{"compound": "gas-phase dissociative ionization e⁻ + Sn(hmds)(OH) → Sn(OH)⁺ + hmds + 2 e⁻", "system": "hmds: bis(trimethylsilyl)amido", "method": "B2GP-PLYP-D3(BJ)//ωB97X-D3(BJ)", "remark": "not checked against measurements", "thermodynamic threshold energy at 0 K [eV]": 10.37}
{"compound": "gas-phase ion-pair formation e⁻ + Zr(OMe)4(NHMe2) → Zr(OMe)3(NHMe2)⁺ + OCH3⁻ + e⁻", "method": "r2SCAN-D4//ωB97X-D3(BJ)", "remark": "not checked against measurements", "thermodynamic threshold energy at 0 K [eV]": 7.39}
{"compound": "gas-phase ion-pair formation e⁻ + CoCl2(OMe2) → CoCl2⁻ + Me2O⁺ + e⁻", "method": "CCSD(T)//ωB97X-D3(BJ)", "remark": "not checked against measurements", "thermodynamic threshold energy at 0 K [eV]": 8.43}
{"compound": "gas-phase ion-pair formation e⁻ + PdF(acac) → Pd(acac)⁺ + F⁻ + e⁻", "system": "acac: acetylacetonato", "method": "PBE0-D3(BJ)//ωB97X-D3(BJ)", "remark": "not checked against measurements", "thermodynamic threshold energy at 0 K [eV]": 7.71}
{"compound": "the gas-phase dissociative ionization e⁻ + Te(NMe2)2 → Te(NMe2) + NMe2⁺ (rearranged) + 2 e⁻", "method": "PBE0-D3(BJ)//ωB97X-D3(BJ)", "remark": "not checked against measurements", "thermodynamic threshold energy at 0 K [eV]": 7.53}
{"compound": "the gas-phase dissociative ionization e⁻ + Mn(OH)(hfac) → Mn(hfac)⁺ + OH + 2 e⁻", "system": "hfac: hexafluoroacetylacetonato", "method": "ωB97M-V//ωB97X-D3(BJ)", "remark": "not checked against measurements", "thermodynamic threshold energy at 0 K [eV]": 11.38}
{"compound": "gas-phase dissociative ionization e⁻ + PMe2(NEtMe) → PMe2⁺ + NEtMe + 2 e⁻", "method": "CCSD(T)//ωB97X-D3(BJ)", "remark": "not checked against measurements", "thermodynamic threshold energy at 0 K [eV]": 10.93}
{"compound": "gas-phase ion-pair formation e⁻ + Zr(SiH3)(NMe2)3 → Zr(NMe2)3⁺ + SiH3⁻ + e⁻", "method": "PBE0-D3(BJ)//ωB97X-D3(BJ)", "remark": "not checked against measurements", "thermodynamic threshold energy at 0 K [eV]": 6.65}